TiZr4SiSb2 in I4/mcm, no. 140; DFT-PBEsol; magnetic moment: 0.0 μB per atom